Task: estimate the RPBE result for a (14-50)-oriented Pd4Sc3 surface (R-3).
Answer: DFT-RPBE adsorption energy E_ads of O -2.04 eV, DFT-RPBE CO adsorption energy -1.16 eV and RPBE ΔΔE_ads (O − CO) -0.88 eV